{"formula": "Zr3Ni5", "sg": "Cmcm", "xc": "DFT (r2SCAN)", "colour CIELAB (L*)": 82, "colour CIELAB (a*)": -1, "colour CIELAB (b*)": 4, "colour CIELAB (C*)": 4}